First-principles data

r2SCAN-D4/SMD//B3LYP-D4 predicts that the joint attack of HF and H3O⁺ in water that cleaves the Ge–O bond of GeF3-OSiH3 (a molecular model of SiGe oxide) (3 additional explicit water molecules, 1 M preassociated etchant, associative pathway) (remark: this method missed its lab check; the change with temperature is unreliable; rough, as its top isn't a saddle) has a log10 of the reaction rate per bond in 1/s from the Eyring equation at 80 °C with the preassociated etchant complex at 1 M of 5.5. LC-ωPBE-D3(BJ)/SMD//B3LYP-D4 predicts that the aqueous cleavage of the Ga-O bond of GaF2(H2O)-OGa(OH)2(H2O) (a cluster model of Ga2O3) by HF (3 further explicit waters, etchant at 1 mol/L, a path on which the metal first binds the new group) (remark: this method missed its lab check; the change with temperature is unreliable; the metal has fewer neighbors than in many solids, so may react far more easily than its film; the metal may hold too few waters; ωB97M-V's barriers on metals are below measured ones; forms with a further bridge, which can be much lower, were left out) has a log10 of the Eyring rate constant per bond (s⁻¹) at 80 °C and 1 M etchant of 9.6. LC-ωPBE-D3(BJ)/SMD//B3LYP-D4 predicts that Si–C scission (cluster: SiF3-CH3, model for: low-k SiCOH, etchant: aq. HF with H3O⁺) (3 additional explicit water molecules, 1 M preassociated etchant, associative pathway) (remark: this method missed its lab check; the change with temperature is unreliable) has a log10 of the reaction rate per bond in 1/s from the Eyring equation at 80 °C with the preassociated etchant complex at 1 M of -11.6. PBE0-D3(BJ)/SMD//B3LYP-D4 predicts that the oxidation of the Ge–Si bond in GeH2(SiH3)-SiH3 (a cluster model of SiGe) by aqueous H2O2 in the presence of HF (microsolvated by 3 additional waters, 1 M etchant with its components preassociated, oxidation in a single step) (remark: this method missed its lab check; the change with temperature is unreliable; ωB97M-V's barriers for Ge and SiGe are far above those from measured etch rates) has a log10 of the reaction rate per bond in 1/s from the Eyring equation at 80 °C with the preassociated etchant complex at 1 M of -4.8. r2SCAN-D4/SMD//B3LYP-D4 predicts that Si–O bond cleavage in Si(OSiH3)2(OH)-OSiH3 (SiO2 cluster model) by HF with acetic acid in aqueous solution (3 additional explicit water molecules, 1 M preassociated etchant, associative pathway) (remark: this method missed its lab check; the change with temperature is unreliable) has a log10 of the reaction rate per bond in 1/s from the Eyring equation at 80 °C with the preassociated etchant complex at 1 M of 4.7. LC-ωPBE-D3(BJ)/SMD//B3LYP-D4 gives the aqueous cleavage of the Ta-O bond of TaO(OH)2-OTaO(OH)2 (a cluster model of Ta2O5) by HO2⁻ (keeping its O-O bond) (3 further explicit waters, etchant at 1 mol/L, a path on which the metal first binds the new group) (remark: this method missed its lab check; the change with temperature is unreliable; rough, as its top isn't a saddle; the metal has fewer neighbors than in many solids, so may react far more easily than its film; the metal may hold too few waters; ωB97M-V's barriers on metals are below measured ones; forms with a further bridge, which can be much lower, were left out) a log10 of the Eyring rate constant per bond (s⁻¹) at 80 °C and 1 M etchant of 3.7. ωB97M-V/C-PCM//B3LYP-D4 gives the aqueous oxidation of the Ge-H bond of GeH(GeH3)2-H (a cluster model of germanium) by H2O2 (2 further explicit waters, etchant at 1 mol/L, one-step oxidation) (remark: this method missed its lab check; the change with temperature is unreliable; B3LYP-D4 and ωB97M-V disagree, so the saddle may be misplaced; probably too high, as this functional overestimates saddles with a long O-O bond; ωB97M-V's barriers for Ge and SiGe are far above those from measured etch rates) a log10 of the Eyring rate constant per bond (s⁻¹) at 80 °C and 1 M etchant of -13.3. ωB97M-V/C-PCM//B3LYP-D4 predicts that aqueous-phase Si–O bond scission by H3PO4 in the Si model cluster Si(SiH3)3-OH (extra explicit H2O: 3, etchant: 1 mol/L, pathway: direct, no adduct) (remark: this method missed its lab check; the change with temperature is unreliable) has a log10 of the Eyring rate constant per bond (s⁻¹) at 80 °C and 1 M etchant of 2.0 and a log10 of the Eyring rate constant per bond (s⁻¹) at 160 °C and 1 M etchant of 2.2. PBE0-D3(BJ)/SMD//B3LYP-D4 predicts that the aqueous cleavage of the Si-O bond of Si(C3H7)(OH)2-OSiH3 (a cluster model of a low-k film or a silane's monolayer) by HF2⁻ (3 additional explicit H₂O, etchant at 1 mol L⁻¹, associative reaction path) (remark: this method missed its lab check; the change with temperature is unreliable; a lower path may exist) has a log10 of the Eyring rate constant per bond (s⁻¹) at 80 °C and 1 M etchant of 1.1. ωB97M-V/C-PCM//B3LYP-D4 gives H2PO4⁻-mediated Si–O bond scission in the SiO2 model cluster Si(OSiH3)2F-OSiH3 in water (3 additional explicit H₂O, etchant at 1 mol L⁻¹, associative reaction path) (remark: this method missed its lab check; the change with temperature is unreliable) a log10 of the Eyring rate constant per bond (s⁻¹) at 80 °C and 1 M etchant of 4.9 and a log10 of the Eyring rate constant per bond (s⁻¹) at 160 °C and 1 M etchant of 4.4. LC-ωPBE-D3(BJ)/SMD//B3LYP-D4 gives the aqueous-phase reaction of the [GeF4-F]⁻ anion with water to break the Ge-F bond (3 additional explicit water molecules, pure water, associative mechanism) (remark: this method missed its lab check; the change with temperature is unreliable) a log10 of the per-bond transition state theory rate in s⁻¹ at 80 °C in pure H2O of 4.0 and a log10 of the per-bond transition state theory rate in s⁻¹ at 160 °C in pure H2O of 5.5. r2SCAN-D4/SMD//B3LYP-D4 gives the aqueous cleavage of the Si-Si bond of SiH3-SiH3 (a cluster model of silicon) by water (helped by HF) (extra explicit H2O: 3, etchant: 1 mol/L, pathway: direct, no adduct) (remark: this method missed its lab check; the change with temperature is unreliable) a log10 of the Eyring rate constant per bond (s⁻¹) at 80 °C and 1 M etchant of -8.2. ωB97M-V/C-PCM//B3LYP-D4 predicts that the aqueous cleavage of the Ga-N bond of Ga(OH)2(H2O)-NH2 (a cluster model of GaN) by HF (3 further explicit waters, etchant at 1 mol/L, a path on which the metal first binds the new group) (remark: this method missed its lab check; the change with temperature is unreliable; the metal has fewer neighbors than in many solids, so may react far more easily than its film; the metal may hold too few waters; ωB97M-V's barriers on metals are below measured ones) has a log10 of the Eyring rate constant per bond (s⁻¹) at 80 °C and 1 M etchant of 6.9. PBE0-D3(BJ)/SMD//B3LYP-D4 predicts that the aqueous cleavage of the Si-N bond of SiCl(OH)2-NHSiH3 (a cluster model of nitride with leftover Cl) by F⁻ (3 further explicit waters, etchant at 1 mol/L, associative path) (remark: this method missed its lab check; the change with temperature is unreliable; a lower path may exist; ωB97M-V's Si-N barriers are far below those from measured etch rates) has a log10 of the Eyring rate constant per bond (s⁻¹) at 80 °C and 1 M etchant of 0.7. r2SCAN-D4/SMD//B3LYP-D4 predicts that the wet-etch step in which H3PO4 in water breaks the Hf-O bond of the HfO2 cluster model Hf(OH)3-OHf(OH)3 (explicit solvation by 3 further H2O, 1 mol dm⁻³ etchant, mechanism in which the metal first coordinates the new ligand) (remark: this method missed its lab check; the change with temperature is unreliable; a lower path may exist; the metal has fewer neighbors than in many solids, so may react far more easily than its film; the metal may hold too few waters; ωB97M-V's barriers on metals are below measured ones; forms with a further bridge, which can be much lower, were left out) has a log10 of the Eyring rate constant per bond (s⁻¹) at 80 °C and 1 M etchant of 5.3 and a log10 of the Eyring rate constant per bond (s⁻¹) at 160 °C and 1 M etchant of 6.8. ωB97M-V/C-PCM//B3LYP-D4 predicts that Si-H cleavage by HF2⁻(aq) in SiHF2-H (3 additional explicit H₂O, etchant at 1 mol L⁻¹, associative reaction path) (remark: this method missed its lab check; the change with temperature is unreliable) has a log10 of the Eyring rate constant per bond (s⁻¹) at 80 °C and 1 M etchant of 5.8.